Simulation summary

compound; case; theory; remark; effective screening length λ [angstrom]
zero-bias junction of FE ZrO2(001) (Pca2_1) with Ti-terminated TiN(111) on both sides; 8 cation planes thick, rock-salt TiN strained to fit the film, abrupt single-domain model, polarization counted from cubic fluorite, with 1/2 O removed and 1/2 F added for each outermost cation at its top interface, at the bottom electrode; r2SCAN+rVV10; "this method missed its lab check; a band edge is near the Fermi level in r2SCAN+rVV10, so carriers may spill into the film; includes any change in the interface's bonding"; 0.058